Calculated properties

Calculations on substitutional Mn (Mn_Au) in tetragonal Au (I4/mmm, No. 139) (under +1.6% of biaxial strain in the (001) plane, 1 in 27) with DFT-PBEsol yield a substitution energy of 2.09 eV. Calculations on Ge replacing Si (Ge_Si) in B20 RuSi (1 in 16) with rev-vdW-DF2 (remark: doubtful: it includes the strain energy of another functional's geometry) yield a substitution energy of 0.92 eV. Calculations on a (111) slab of RuGe₂ (about 14 Å thick, with Ir for the outermost Ge) with LDA (VWN) yield a density of states within about 0.2 eV of the Fermi level of 0.891 states/eV per atom. With DFT-PBE, we obtain for tetragonal SnSb (100) (P4/mmm, No. 123) (12.4 Å film) a work function of 4.14 eV. Calculations on the (11-20) surface of Al2O3 (R-3) (4.8 Å film) with PBE0@PBE yield a calculated band gap of 6.02 eV. Measurements on bulk Al2O3 (phase not stated) find a band gap of 8.8 eV. Calculations on the (010) surface of Sc3Al2N5 (Immm) (6.6 Å film) with DFT-PBEsol yield a mean distance to the nearest neighbour of 2.101 Å, a distance between the film's outermost nuclei of 4.458 Å and a shortest distance between two atoms of 2.003 Å. Calculations on a neutral vacancy on the H sublattice (V_H) (site 2 of 2) in triclinic NaH₂As₃O₉ (P1̄, No. 2) (30-atom cell, from the pure elements) with DFT-PBEsol yield a formation energy of 3.40 eV. Calculations on Ta2NbMoCo12 (Imm2) with DFT-r2SCAN (remark: doubtful: it includes the strain energy of another functional's geometry) yield an energy of mixing from TaNbCo6 and TaMoCo6 in the P-6m2 structure of 16.98 meV/atom.